Relaxed structures from a DFT study of Ge at the coincidence interface of Ir(111) with O-terminated α-quartz SiO2(0001)

They can include metastable forms and reference structures, such as a clean host or a free molecule. Learned potentials proposed many of the starting structures, and made any amorphous part.

A periodic cell (GeIr77O48Si20), relaxed in r2SCAN with the first 25 atoms held:
146
Lattice="9.5154 2.3545 0 -6.7967 7.0634 0 0.8996 0.0481 23.8872" pbc="T T T"
Ir -0.681 1.996 0.01
Ir 1.991 2.03 0.013
Ir 4.711 2.02 0.024
Ir 7.373 2.006 0.012
Ir -2.09 4.313 0.049
Ir -0.788 6.667 0.036
Ir 4.712 6.738 0.035
Ir 0.621 4.396 0.058
Si 3.661 5.939 20.969
Si 1.976 1.242 21.064
Si 6.921 3.018 21.11
Si -1.114 5.531 21.125
O 3.867 4.544 21.793
O -5.101 6.904 21.824
O 6.925 4.425 21.892
O 2.847 6.952 21.947
O -1.066 4.178 21.991
O 1.692 2.418 22.22
O -1.355 6.789 22.16
O 6.952 1.861 22.285
Ir 4.201 4.455 23.779
Ir -5.232 6.776 23.821
Ir 6.935 4.45 23.862
Ir -2.529 6.747 23.866
Ir 2.864 6.812 23.873
Ir 3.339 1.25 2.137
Ir 4.693 3.606 2.121
Ir 7.427 3.604 2.118
Ir -4.815 5.965 2.138
Ir 0.628 5.966 2.129
Ir 1.995 8.317 2.119
Ir 0.627 1.228 2.194
Ir -0.732 3.58 2.202
Ir 2.004 3.602 2.183
Ir -2.103 5.927 2.211
Ir 6.046 5.934 2.175
Ir 3.329 5.953 2.152
Ir -0.734 8.301 2.228
Ir -2.1 2.807 4.378
Ir 0.639 2.791 4.411
Ir 3.343 2.794 4.373
Ir 6.059 2.8 4.388
Ir 8.776 2.799 4.384
Ir -0.732 5.144 4.377
Ir 4.696 5.146 4.388
Ir -3.456 5.162 4.386
Ir 1.99 5.152 4.388
Ir -4.82 7.498 4.368
Ir -2.088 7.507 4.412
Ir 0.632 7.506 4.379
Ir 3.346 7.493 4.402
Ir -0.739 2.009 6.617
Ir 1.989 2.013 6.617
Ir 4.705 2.01 6.612
Ir 7.425 2.016 6.612
Ir -2.089 4.352 6.624
Ir 0.632 4.367 6.61
Ir 3.354 4.363 6.619
Ir 6.056 4.362 6.597
Ir -6.169 6.717 6.601
Ir -3.447 6.715 6.614
Ir -0.719 6.728 6.597
Ir 1.986 6.71 6.617
Ir 4.704 6.716 6.619
Ir 0.61 1.238 8.781
Ir 4.696 3.529 8.843
Ir -0.758 3.566 8.818
Ir 7.426 3.572 8.826
Ir -2.094 5.939 8.806
Ir 0.625 5.922 8.843
Ir 6.097 5.927 8.832
Ir -4.803 5.95 8.776
Ir -0.74 8.248 8.823
Ir 1.99 8.249 8.841
Ir 3.348 1.21 8.851
Ir 1.976 3.561 8.889
Ir 3.353 5.884 8.877
Ir 6.081 2.709 10.944
Ir 8.768 2.741 10.942
Ir 1.891 0.507 10.95
Ir 3.392 2.741 11.032
Ir 0.561 2.845 10.984
Ir 2.015 5.124 11.023
Ir 4.782 5.111 10.974
Ir -0.786 5.201 10.959
Ir -3.464 5.33 10.987
Ir 0.642 7.465 11.037
Ir 3.406 7.484 10.963
Ir -2.102 2.859 11.257
Ge -2.054 7.436 11.573
O 0.306 0.25 12.688
O 4.842 7.604 12.721
O -0.59 2.716 12.8
O 5.954 5.239 12.787
O 3.366 2.792 12.992
O 1.998 5.138 12.966
O 0.739 7.482 13.02
O -2.106 7.594 13.344
Si -0.186 1.406 13.736
Si 1.048 6.121 13.84
Si 5.491 6.516 13.761
Si 4.315 1.969 14.004
O -0.294 5.31 14.265
O 5.62 2.849 14.357
O 1.069 1.823 14.631
O -2.836 4.872 14.58
O 8.163 3.194 14.673
O 4.405 5.913 14.764
O 1.852 6.492 15.192
O 3.568 1.635 15.393
Si -1.443 5.129 15.379
Si 6.78 2.933 15.469
Si 2.048 1.342 15.811
Si 3.218 5.946 15.852
O -4.962 6.844 16.158
O 6.776 1.58 16.34
O -1.215 3.803 16.287
O 2.993 4.462 16.436
O -1.422 6.396 16.392
O 6.559 4.184 16.473
O 1.737 2.216 17.123
O 3.593 6.945 17.051
Si -2.092 2.909 17.317
Si -0.651 7.505 17.3
Si 3.993 8.436 17.476
Si 2.393 3.588 17.661
O 2.725 9.25 18.042
O 0.603 6.893 18.13
O 6.379 6.149 18.162
O -1.09 2.196 18.347
O -1.745 8.111 18.33
O 1.19 4.373 18.388
O -4.405 6.014 18.642
O 3.604 3.242 18.662
Si 9.181 3.355 19.097
Si 1.216 5.798 19.147
Si -3.548 4.827 19.334
Si 4.439 2.087 19.41
O 2.756 5.979 19.613
O 0.986 1.553 19.834
O -2.221 5.484 19.964
O 8.229 2.734 20.232
O 5.643 2.816 20.177
O 3.487 1.346 20.492
O 0.327 5.786 20.478
O 5.126 6.468 20.508

A periodic cell (GeIr77O48Si20), relaxed in r2SCAN with the first 25 atoms held:
146
Lattice="9.5154 2.3545 0 -6.7967 7.0634 0 0.8996 0.0481 23.8872" pbc="T T T"
Ir -0.681 1.996 0.01
Ir 1.991 2.03 0.013
Ir 4.711 2.02 0.024
Ir 7.373 2.006 0.012
Ir -2.09 4.313 0.049
Ir -0.788 6.667 0.036
Ir 4.712 6.738 0.035
Ir 0.621 4.396 0.058
Si 3.661 5.939 20.969
Si 1.976 1.242 21.064
Si 6.921 3.018 21.11
Si -1.114 5.531 21.125
O 3.867 4.544 21.793
O -5.101 6.904 21.824
O 6.925 4.425 21.892
O 2.847 6.952 21.947
O -1.066 4.178 21.991
O 1.692 2.418 22.22
O -1.355 6.789 22.16
O 6.952 1.861 22.285
Ir 4.201 4.455 23.779
Ir -5.232 6.776 23.821
Ir 6.935 4.45 23.862
Ir -2.529 6.747 23.866
Ir 2.864 6.812 23.873
Ir 3.335 1.261 2.138
Ir 4.686 3.614 2.119
Ir 7.422 3.612 2.12
Ir -4.816 5.976 2.137
Ir 0.627 5.973 2.126
Ir 1.991 8.325 2.12
Ir 0.629 1.241 2.194
Ir -0.733 3.591 2.2
Ir 2.006 3.61 2.183
Ir -2.108 5.936 2.211
Ir 6.04 5.945 2.175
Ir 3.328 5.963 2.153
Ir -0.739 8.309 2.228
Ir -2.105 2.816 4.367
Ir 0.627 2.824 4.409
Ir 3.342 2.807 4.388
Ir 6.055 2.815 4.386
Ir 8.777 2.822 4.366
Ir -3.459 5.179 4.39
Ir -0.744 5.165 4.376
Ir 1.985 5.17 4.381
Ir 4.693 5.163 4.387
Ir -4.833 7.515 4.387
Ir -2.1 7.526 4.406
Ir 0.623 7.524 4.381
Ir 3.342 7.513 4.397
Ir -0.747 2.034 6.621
Ir 1.981 2.042 6.619
Ir 4.69 2.045 6.611
Ir 7.414 2.04 6.61
Ir -2.097 4.382 6.63
Ir 0.621 4.393 6.604
Ir 3.342 4.395 6.612
Ir 6.048 4.394 6.597
Ir -6.176 6.743 6.594
Ir -3.446 6.746 6.625
Ir 1.975 6.733 6.606
Ir 4.697 6.745 6.614
Ir -0.733 6.756 6.6
Ir 0.61 1.268 8.784
Ir -0.768 3.598 8.828
Ir 4.67 3.591 8.829
Ir 7.426 3.581 8.818
Ir -4.825 5.978 8.765
Ir -2.094 5.985 8.848
Ir 0.615 5.978 8.808
Ir 6.088 5.954 8.838
Ir -0.743 8.3 8.821
Ir 1.975 8.277 8.808
Ir 3.316 1.262 8.882
Ir 1.954 3.613 8.889
Ir 3.322 5.931 8.874
Ir 6.096 2.799 10.942
Ir 1.892 0.519 10.965
Ir 8.735 2.707 10.954
Ir 3.327 2.844 11.024
Ir 0.546 2.88 10.985
Ir 4.758 5.142 10.98
Ir 1.969 5.216 11.027
Ir -3.492 5.276 10.959
Ir -0.761 5.266 10.962
Ir 3.402 7.496 10.952
Ir -2.099 7.558 11.049
Ir -2.093 2.896 11.24
Ge 0.571 7.604 11.544
O 0.338 0.269 12.681
O 4.89 7.64 12.717
O -0.605 2.717 12.793
O 5.958 5.252 12.79
O 3.306 2.83 12.975
O 1.965 5.206 12.982
O -2.168 7.598 13.026
O 0.685 7.507 13.32
Si -0.207 1.406 13.729
Si 5.491 6.527 13.759
Si 4.28 1.885 13.857
Si 1.027 6.062 13.978
O 5.581 2.745 14.298
O -0.322 5.234 14.309
O 8.113 3.171 14.615
O -2.869 4.871 14.629
O 1.009 1.834 14.671
O 4.366 5.918 14.711
O 3.548 1.433 15.227
O 1.826 6.329 15.349
Si 6.734 2.881 15.414
Si -1.472 5.088 15.425
Si 2.047 1.273 15.767
Si 3.269 5.853 15.881
O -5.043 6.789 16.123
O -1.256 3.757 16.314
O -0.028 8.611 16.319
O 6.507 4.143 16.415
O 3.146 4.345 16.428
O -1.425 6.36 16.427
O 1.858 2.143 17.108
O 3.666 6.849 17.073
Si 7.401 5.165 17.305
Si -0.657 7.493 17.306
Si 4.024 8.36 17.468
Si 2.447 3.542 17.649
O 2.766 9.113 18.123
O -1.06 2.05 18.24
O 6.401 6.009 18.242
O 0.59 6.9 18.156
O 1.226 4.383 18.29
O -1.759 8.124 18.314
O -4.306 5.964 18.561
O 3.587 3.244 18.738
Si 9.203 3.279 19.095
Si 1.221 5.772 19.126
Si -3.519 4.779 19.329
Si 4.439 2.071 19.428
O 2.754 5.958 19.615
O 0.995 1.535 19.82
O -2.207 5.465 19.955
O 5.652 2.798 20.177
O 8.238 2.73 20.25
O 3.495 1.319 20.509
O 0.332 5.726 20.459
O 5.117 6.49 20.516

A periodic cell (GeIr77O48Si20), relaxed in r2SCAN with the first 25 atoms held:
146
Lattice="9.5154 2.3545 0 -6.7967 7.0634 0 0.8996 0.0481 23.8872" pbc="T T T"
Ir -0.681 1.996 0.01
Ir 1.991 2.03 0.013
Ir 4.711 2.02 0.024
Ir 7.373 2.006 0.012
Ir -2.09 4.313 0.049
Ir -0.788 6.667 0.036
Ir 4.712 6.738 0.035
Ir 0.621 4.396 0.058
Si 3.661 5.939 20.969
Si 1.976 1.242 21.064
Si 6.921 3.018 21.11
Si -1.114 5.531 21.125
O 3.867 4.544 21.793
O -5.101 6.904 21.824
O 6.925 4.425 21.892
O 2.847 6.952 21.947
O -1.066 4.178 21.991
O 1.692 2.418 22.22
O -1.355 6.789 22.16
O 6.952 1.861 22.285
Ir 4.201 4.455 23.779
Ir -5.232 6.776 23.821
Ir 6.935 4.45 23.862
Ir -2.529 6.747 23.866
Ir 2.864 6.812 23.873
Ir 3.339 1.254 2.139
Ir 4.69 3.608 2.122
Ir 7.425 3.61 2.121
Ir -4.815 5.97 2.138
Ir 0.631 5.966 2.127
Ir 1.993 8.318 2.12
Ir 0.631 1.235 2.192
Ir -0.731 3.596 2.205
Ir 2 3.606 2.19
Ir -2.105 5.93 2.212
Ir 6.042 5.94 2.174
Ir 3.327 5.957 2.152
Ir -0.734 8.306 2.231
Ir -2.102 2.805 4.365
Ir 0.626 2.8 4.407
Ir 3.345 2.8 4.374
Ir 6.061 2.804 4.401
Ir 8.781 2.805 4.368
Ir -3.455 5.17 4.392
Ir -0.738 5.164 4.388
Ir 1.994 5.158 4.399
Ir 4.699 5.153 4.385
Ir -4.819 7.508 4.375
Ir -2.092 7.521 4.411
Ir 0.631 7.518 4.383
Ir 3.347 7.504 4.405
Ir -0.725 2.03 6.602
Ir 1.992 2.024 6.624
Ir 4.701 2.022 6.627
Ir 7.417 2.028 6.632
Ir -2.094 4.363 6.63
Ir 0.625 4.379 6.613
Ir 3.339 4.383 6.602
Ir 6.057 4.377 6.609
Ir -6.174 6.729 6.603
Ir -3.443 6.728 6.628
Ir -0.723 6.721 6.585
Ir 1.979 6.725 6.618
Ir 4.705 6.728 6.615
Ir 0.61 1.247 8.779
Ir -0.757 3.589 8.823
Ir 4.689 3.578 8.823
Ir 7.427 3.577 8.827
Ir 0.631 5.944 8.839
Ir 6.094 5.931 8.834
Ir -4.82 5.951 8.77
Ir -2.098 5.959 8.848
Ir 3.339 1.243 8.888
Ir 1.97 3.588 8.877
Ir 3.354 5.901 8.877
Ir -0.744 8.277 8.855
Ir 1.971 8.265 8.853
Ir 8.807 2.756 10.947
Ir 1.919 0.499 10.97
Ir 3.302 2.811 11.032
Ge 6.148 2.766 10.962
Ir 0.576 2.855 10.988
Ir 4.799 5.133 10.99
Ir -0.769 5.193 10.961
Ir 2.008 5.16 11.021
Ir -3.471 5.253 10.974
Ir 3.396 7.488 10.972
Ir -2.111 7.536 11.061
Ir 0.642 7.483 11.052
Ir -2.061 2.886 11.312
O 0.345 0.265 12.705
O 4.869 7.609 12.714
O -0.576 2.727 12.821
O 5.97 5.236 12.816
O 3.3 2.793 12.982
O 1.976 5.147 12.967
O 0.701 7.479 13.027
O -2.137 7.593 13.03
Si -0.198 1.4 13.749
Si 1.021 6.117 13.845
Si 5.491 6.519 13.77
Si 4.285 1.868 13.871
O 5.575 2.744 14.313
O -0.322 5.309 14.265
O 8.109 3.163 14.614
O -2.861 4.887 14.61
O 1.01 1.831 14.697
O 4.38 5.912 14.737
O 3.554 1.417 15.24
O 1.83 6.469 15.202
Si 6.733 2.89 15.422
Si -1.455 5.112 15.392
Si 2.054 1.262 15.782
Si 3.204 5.904 15.834
O -5.036 6.777 16.127
O 6.769 1.558 16.328
O -1.234 3.77 16.272
O 6.521 4.16 16.412
O 3.001 4.401 16.378
O -1.423 6.367 16.416
O 1.865 2.131 17.122
O 3.593 6.865 17.06
Si 7.417 5.197 17.284
Si -0.647 7.488 17.302
Si 3.994 8.362 17.468
Si 2.431 3.551 17.635
O 0.606 6.868 18.125
O 2.744 9.148 18.099
O -1.057 2.093 18.245
O 6.412 6.055 18.203
O 1.217 4.344 18.346
O -1.735 8.109 18.33
O -4.35 5.958 18.576
O 3.639 3.263 18.657
Si 9.194 3.304 19.088
Si 1.222 5.762 19.131
Si -3.526 4.785 19.323
Si 4.445 2.087 19.406
O 2.753 5.957 19.616
O 0.985 1.538 19.828
O -2.217 5.472 19.962
O 8.227 2.737 20.234
O 5.645 2.81 20.181
O 3.482 1.35 20.482
O 0.326 5.749 20.459
O 5.122 6.472 20.505

A periodic cell (GeIr77O48Si20), relaxed in r2SCAN with the first 25 atoms held:
146
Lattice="9.5154 2.3545 0 -6.7967 7.0634 0 0.8996 0.0481 23.8872" pbc="T T T"
Ir -0.681 1.996 0.01
Ir 1.991 2.03 0.013
Ir 4.711 2.02 0.024
Ir 7.373 2.006 0.012
Ir -2.09 4.313 0.049
Ir -0.788 6.667 0.036
Ir 4.712 6.738 0.035
Ir 0.621 4.396 0.058
Si 3.661 5.939 20.969
Si 1.976 1.242 21.064
Si 6.921 3.018 21.11
Si -1.114 5.531 21.125
O 3.867 4.544 21.793
O -5.101 6.904 21.824
O 6.925 4.425 21.892
O 2.847 6.952 21.947
O -1.066 4.178 21.991
O 1.692 2.418 22.22
O -1.355 6.789 22.16
O 6.952 1.861 22.285
Ir 4.201 4.455 23.779
Ir -5.232 6.776 23.821
Ir 6.935 4.45 23.862
Ir -2.529 6.747 23.866
Ir 2.864 6.812 23.873
Ir 3.338 1.25 2.139
Ir 4.692 3.609 2.121
Ir 7.425 3.605 2.118
Ir -4.815 5.969 2.137
Ir 0.628 5.967 2.127
Ir 1.992 8.317 2.121
Ir 0.631 1.228 2.194
Ir -0.732 3.586 2.201
Ir 2.009 3.606 2.186
Ir -2.108 5.93 2.212
Ir 6.044 5.94 2.174
Ir 3.329 5.958 2.154
Ir -0.738 8.301 2.228
Ir -2.098 2.801 4.365
Ir 0.631 2.801 4.394
Ir 3.346 2.796 4.373
Ir 6.061 2.801 4.39
Ir 8.782 2.806 4.37
Ir 4.697 5.149 4.383
Ir -3.463 5.165 4.402
Ir -0.739 5.152 4.375
Ir 1.988 5.157 4.391
Ir -4.82 7.513 4.388
Ir -2.083 7.509 4.423
Ir 0.631 7.511 4.381
Ir 3.345 7.502 4.401
Ir -0.739 2.014 6.622
Ir 1.988 2.017 6.62
Ir 4.704 2.023 6.616
Ir 7.417 2.025 6.625
Ir -2.087 4.364 6.622
Ir 0.626 4.375 6.606
Ir 3.353 4.37 6.613
Ir 6.057 4.375 6.597
Ir -6.178 6.718 6.6
Ir -3.445 6.725 6.624
Ir -0.726 6.74 6.605
Ir 1.983 6.717 6.616
Ir 4.708 6.725 6.608
Ir 0.62 1.24 8.783
Ir -0.75 3.584 8.824
Ir 1.97 3.585 8.842
Ir 4.678 3.571 8.838
Ir 7.43 3.575 8.828
Ir -4.822 5.947 8.771
Ir -2.111 5.947 8.84
Ir 0.631 5.926 8.808
Ir 6.095 5.938 8.819
Ir 3.333 1.224 8.88
Ir 3.338 5.894 8.854
Ir 1.989 8.229 8.856
Ir -0.737 8.254 8.87
Ir 8.791 2.755 10.943
Ir -0.772 5.188 10.948
Ir 1.913 0.504 10.968
Ir 3.339 2.82 11.009
Ir 6.102 2.765 10.959
Ir 0.569 2.901 10.978
Ir 4.823 5.101 10.98
Ir -3.481 5.233 10.961
Ir 3.386 7.464 10.969
Ir -2.078 7.516 11.054
Ir 0.656 7.467 11.05
Ir -2.079 2.855 11.3
Ge 2.109 5.091 11.405
O 0.34 0.273 12.687
O 4.848 7.609 12.698
O -0.593 2.729 12.816
O 5.965 5.245 12.831
O 3.326 2.787 12.967
O 0.731 7.475 13.034
O -2.112 7.58 13.023
O 1.953 5.111 13.167
Si -0.196 1.406 13.741
Si 5.468 6.532 13.771
Si 4.313 1.864 13.85
Si 0.997 6.162 13.939
O 5.606 2.74 14.287
O -0.363 5.371 14.319
O 8.132 3.162 14.634
O -2.898 4.906 14.625
O 1.029 1.832 14.67
O 4.337 5.943 14.728
O 3.574 1.428 15.222
O 1.801 6.547 15.29
Si 6.743 2.884 15.42
Si -1.502 5.131 15.425
Si 2.071 1.278 15.765
Si 3.191 5.941 15.856
O -5.015 6.795 16.128
O -1.263 3.773 16.275
O -0.048 8.611 16.321
O 6.515 4.149 16.415
O 2.99 4.433 16.387
O -1.472 6.366 16.471
O 1.871 2.151 17.101
O 3.632 6.881 17.079
Si 7.4 5.194 17.289
Si -0.662 7.494 17.319
Si 4.013 8.387 17.472
Si 2.424 3.568 17.634
O 0.597 6.878 18.137
O 2.752 9.165 18.09
O 6.392 6.053 18.205
O -1.067 2.101 18.252
O 1.205 4.35 18.349
O -1.738 8.132 18.344
O -4.338 5.982 18.59
O 3.627 3.276 18.662
Si 9.192 3.311 19.088
Si 1.217 5.768 19.136
Si -3.528 4.791 19.325
Si 4.438 2.107 19.414
O 2.752 5.957 19.616
O 0.982 1.542 19.83
O -2.21 5.465 19.957
O 8.224 2.733 20.229
O 5.638 2.83 20.188
O 3.482 1.359 20.487
O 0.33 5.752 20.469
O 5.12 6.479 20.508

A slab (GeIr78O48Si20), relaxed in r2SCAN with the first 25 atoms held:
147
Lattice="9.5154 2.3545 0 -6.7967 7.0634 0 0 0 35.48" pbc="T T F"
Si 3.661 5.939 15.06
Si 1.976 1.242 15.155
Si 6.921 3.018 15.202
Si -1.114 5.531 15.216
O 3.867 4.544 15.885
O -5.101 6.904 15.916
O 6.925 4.425 15.984
O 2.847 6.952 16.038
O -1.066 4.178 16.082
O 1.692 2.418 16.311
O -1.355 6.789 16.251
O 6.952 1.861 16.377
Ir 4.201 4.455 17.87
Ir -5.232 6.776 17.913
Ir 0.219 2.044 17.989
Ir 2.89 2.078 17.992
Ir 5.61 2.068 18.002
Ir 8.272 2.054 17.991
Ir -3.903 4.432 18.013
Ir -1.19 4.361 18.028
Ir 1.52 4.444 18.036
Ir 6.935 4.45 17.953
Ir -2.529 6.747 17.958
Ir 0.112 6.715 18.015
Ir 2.864 6.812 17.964
O -1.041 1.638 6.503
O 3.731 2.915 6.501
O -4.229 4.87 6.529
O 0.676 6.346 6.512
O -1.402 2.833 7.519
O -4.853 6.015 7.464
O 0.124 7.464 7.529
O 3.146 3.934 7.602
Si -0.588 1.529 8.054
Si 4.142 2.727 8.055
Si -3.879 4.884 8.111
Si 0.961 6.189 8.097
O 0.94 1.611 8.492
O 5.607 3.061 8.581
O -2.446 5.33 8.649
O 2.396 6.426 8.742
O 3.526 1.545 8.961
O 0.174 5.123 9.011
O 8.184 2.909 9.093
O 4.989 6.159 9.127
Si 2.059 1.342 9.617
Si 6.705 2.782 9.727
Si -1.277 5.022 9.714
Si 3.527 6.045 9.822
O -4.83 6.918 10.248
O -1.458 3.534 10.31
O -0.256 8.361 10.319
O 3.3 4.566 10.438
O 1.866 2.395 10.828
O 6.532 3.852 10.934
O -1.367 6.075 10.937
O 3.447 7.108 11.033
Si -2.211 2.788 11.532
Si -5.529 6.187 11.522
Si -0.685 7.407 11.545
Si 2.51 3.681 11.555
O -6.775 7.066 12.05
O 1.282 4.504 12.215
O -3.249 3.761 12.281
O 0.667 7.043 12.357
O -1.779 8.108 12.487
O -1.097 2.33 12.597
O 3.566 3.223 12.683
O -4.463 6.012 12.728
Si -0.341 1.058 13.213
Si 1.255 5.795 13.2
Si -3.583 4.848 13.437
Si 4.416 2.134 13.513
O 2.784 5.937 13.696
O 1.009 1.569 13.916
O -2.246 5.497 14.062
O 8.233 2.719 14.317
O 5.637 2.868 14.254
O 0.323 5.647 14.5
O 3.489 1.397 14.612
O 5.119 6.504 14.638
Ir -1.186 1.299 20.096
Ir 4.239 1.304 20.115
Ir 5.588 3.658 20.107
Ir -3.913 6.014 20.118
Ir 1.525 6.012 20.112
Ir 4.231 6.007 20.132
Ir 2.894 8.371 20.095
Ir 1.532 1.28 20.175
Ir -2.565 3.631 20.155
Ir 0.165 3.638 20.185
Ir 2.901 3.654 20.163
Ir -1.205 5.983 20.192
Ir 0.16 8.353 20.214
Ir 0.164 0.497 22.354
Ir -1.204 2.844 22.352
Ir 1.531 2.848 22.384
Ir 6.96 2.849 22.382
Ir 4.243 2.851 22.354
Ir -2.561 5.212 22.375
Ir 0.16 5.202 22.372
Ir 2.894 5.209 22.366
Ir 5.597 5.199 22.373
Ir -3.918 7.553 22.359
Ir -1.191 7.566 22.395
Ir 1.529 7.558 22.357
Ir 4.241 7.552 22.381
Ir 0.171 2.069 24.593
Ir 2.887 2.066 24.602
Ir 5.603 2.067 24.608
Ir 8.321 2.073 24.597
Ir -3.915 4.418 24.601
Ir -1.193 4.42 24.6
Ir 1.522 4.42 24.598
Ir 4.241 4.42 24.602
Ir 6.965 4.422 24.598
Ir -5.273 6.773 24.594
Ir -2.556 6.769 24.597
Ir 0.168 6.773 24.6
Ir 2.879 6.777 24.591
Ir -1.205 1.291 26.799
Ir 1.531 1.283 26.805
Ir 4.257 1.284 26.799
Ir -2.557 3.627 26.804
Ir 0.165 3.632 26.805
Ir 2.898 3.641 26.812
Ir 5.602 3.638 26.824
Ir -3.918 5.986 26.808
Ir -1.193 5.993 26.806
Ir 1.531 5.996 26.795
Ir 4.241 5.979 26.817
Ir 0.156 8.356 26.821
Ir 2.882 8.352 26.795
Ir 0.173 0.501 28.972
Ir 4.179 2.805 29.034
Ir 7.033 2.82 29.039
Ir -1.176 2.865 28.968
Ir 1.521 2.854 28.98
Ir -2.553 5.217 28.976
Ir 0.168 5.203 28.972
Ir 2.86 5.211 28.973
Ir 5.602 5.285 29.039
Ir -1.188 7.535 28.973
Ir -3.912 7.553 28.975
Ir 1.536 7.561 28.975
Ir 4.235 7.564 28.977
Ge 5.598 3.634 30.875

A slab (GeIr78O48Si20), relaxed in r2SCAN with the first 25 atoms held:
147
Lattice="9.5154 2.3545 0 -6.7967 7.0634 0 0 0 35.48" pbc="T T F"
Si 3.661 5.939 15.06
Si 1.976 1.242 15.155
Si 6.921 3.018 15.202
Si -1.114 5.531 15.216
O 3.867 4.544 15.885
O -5.101 6.904 15.916
O 6.925 4.425 15.984
O 2.847 6.952 16.038
O -1.066 4.178 16.082
O 1.692 2.418 16.311
O -1.355 6.789 16.251
O 6.952 1.861 16.377
Ir 4.201 4.455 17.87
Ir -5.232 6.776 17.913
Ir 0.219 2.044 17.989
Ir 2.89 2.078 17.992
Ir 5.61 2.068 18.002
Ir 8.272 2.054 17.991
Ir -3.903 4.432 18.013
Ir -1.19 4.361 18.028
Ir 1.52 4.444 18.036
Ir 6.935 4.45 17.953
Ir -2.529 6.747 17.958
Ir 0.112 6.715 18.015
Ir 2.864 6.812 17.964
O -1.04 1.632 6.5
O 3.729 2.912 6.5
O -4.232 4.864 6.527
O 0.678 6.347 6.509
O -1.401 2.829 7.514
O -4.856 6.011 7.461
O 0.124 7.463 7.527
O 3.144 3.932 7.601
Si -0.588 1.526 8.051
Si 4.141 2.725 8.054
Si -3.881 4.88 8.108
Si 0.96 6.188 8.094
O 0.941 1.608 8.489
O 5.606 3.059 8.579
O -2.448 5.326 8.647
O 2.394 6.425 8.742
O 3.525 1.544 8.961
O 0.172 5.121 9.006
O 8.184 2.908 9.092
O 4.987 6.156 9.125
Si 2.059 1.34 9.616
Si 6.704 2.781 9.726
Si -1.278 5.021 9.711
Si 3.525 6.043 9.821
O -4.832 6.915 10.245
O -1.458 3.533 10.308
O -0.257 8.36 10.318
O 3.297 4.564 10.437
O 1.864 2.392 10.827
O 6.531 3.852 10.932
O -1.367 6.074 10.933
O 3.448 7.106 11.032
Si -2.211 2.787 11.53
Si -5.529 6.185 11.521
Si -0.685 7.405 11.543
Si 2.509 3.678 11.554
O -6.775 7.063 12.049
O 1.282 4.5 12.217
O -3.247 3.76 12.28
O 0.668 7.039 12.353
O -1.777 8.105 12.489
O -1.097 2.328 12.595
O 3.567 3.219 12.68
O -4.462 6.011 12.726
Si -0.341 1.056 13.213
Si 1.255 5.793 13.2
Si -3.583 4.847 13.437
Si 4.417 2.132 13.512
O 2.785 5.936 13.696
O 1.009 1.568 13.916
O -2.246 5.497 14.062
O 8.233 2.719 14.317
O 5.637 2.868 14.254
O 0.323 5.648 14.5
O 3.489 1.397 14.612
O 5.119 6.504 14.638
Ir -1.186 1.296 20.099
Ir 4.239 1.307 20.117
Ir 5.589 3.657 20.105
Ir -3.914 6.013 20.119
Ir 1.522 6.015 20.111
Ir 4.231 6.009 20.135
Ir 2.892 8.371 20.094
Ir 1.532 1.28 20.173
Ir -2.567 3.631 20.155
Ir 0.167 3.638 20.181
Ir 2.903 3.655 20.162
Ir -1.208 5.983 20.189
Ir 0.159 8.354 20.22
Ir -1.202 2.85 22.348
Ir 0.168 0.497 22.353
Ir 1.529 2.85 22.381
Ir 4.24 2.854 22.354
Ir 6.962 2.851 22.387
Ir -2.562 5.212 22.376
Ir 0.159 5.2 22.365
Ir 2.891 5.209 22.361
Ir 5.597 5.202 22.376
Ir -3.92 7.551 22.356
Ir -1.194 7.564 22.397
Ir 1.527 7.553 22.361
Ir 4.242 7.552 22.384
Ir 0.165 2.066 24.596
Ir 2.884 2.066 24.602
Ir 5.599 2.059 24.6
Ir 8.314 2.077 24.591
Ir -3.917 4.42 24.615
Ir -1.196 4.417 24.6
Ir 1.524 4.42 24.596
Ir 4.241 4.418 24.6
Ir 6.962 4.423 24.597
Ir -5.275 6.775 24.594
Ir -2.561 6.774 24.601
Ir 0.175 6.778 24.591
Ir 2.884 6.774 24.595
Ir -1.201 1.291 26.803
Ir 1.523 1.275 26.809
Ir 4.24 1.274 26.802
Ir 0.158 3.64 26.803
Ir 2.889 3.64 26.811
Ir 5.6 3.63 26.78
Ir -2.565 3.651 26.824
Ir -3.921 5.979 26.829
Ir -1.184 5.998 26.779
Ir 1.532 5.995 26.796
Ir 4.253 5.994 26.839
Ir 0.166 8.347 26.827
Ir 2.876 8.351 26.775
Ir 0.163 0.492 28.967
Ir -1.167 2.835 28.977
Ir 1.524 2.857 28.978
Ir 4.249 2.853 28.967
Ir 6.96 2.858 28.973
Ir -2.535 5.23 29.047
Ir 0.16 5.207 28.967
Ir 2.852 5.189 28.982
Ir 5.614 5.18 29.049
Ir -3.912 7.593 28.98
Ir -1.197 7.556 28.97
Ir 1.529 7.561 28.969
Ir 4.214 7.567 29.052
Ge -3.909 4.423 30.947
